Calculated properties

- Se2 V1 [P-3m1], lattice fixed to that of SnSe₂: GGA-PBE net magnetic moment μ 0.39 μB/atom
- B2 Fe1 Ni1 [I-4m2]: SCAN net magnetic moment μ 0.34 μB/atom